First-principles data

With DFT (r2SCAN), we obtain for Cd diffusing by the vacancy mechanism in Ta2C (tantalum hemicarbide) (space group P-3m1, No. 164) (on Ta's site, paired with a vacancy of Ta) (remark: not checked against measurements) a vacancy–solute binding energy, positive for attraction of 1.12 eV.
With optB86b-vdW on r2SCAN geometries, we obtain for Y diffusing by the vacancy mechanism in TiN (titanium mononitride) (space group Fm-3m, No. 225) (on Ti's site, paired with a vacancy of Ti) (remark: not checked against measurements) a vacancy–solute binding energy, positive for attraction of 0.05 eV.